{"formula": "Si", "sg": "Fd-3m", "case": "Re substituting for Si at the 90° Shockley partial, Burgers vector 1/6⟨112⟩, line along ⟨110⟩, glide plane (111), core structure: glide set, with the double-period reconstruction, one defect per 15.4 Å of line", "xc": "r2SCAN meta-GGA", "remark": "this method missed its lab check", "binding energy to the dislocation (positive = attractive) at a Fermi level 0.07 eV above the VBM [eV]": 0.85, "binding energy to the dislocation (positive = attractive) at a Fermi level 0.59 eV above the VBM [eV]": 0.84}
{"formula": "GaAs", "sg": "F-43m", "case": "Cu_i at the Ga-terminated core of the Lomer dislocation, Burgers vector 1/2⟨110⟩, line along ⟨110⟩, glide plane (001), core structure: 5/7 ring, one defect per 16.0 Å of line", "xc": "HSE06 on r²SCAN geometries", "remark": "the same calculation in r2SCAN missed its lab check in Si; includes the potential of a charged line, which depends on the cell; the crystal between the cell's cores is strongly sheared", "segregation energy to the dislocation for charge state +1, sign chosen so that positive means attraction [eV]": 0.81}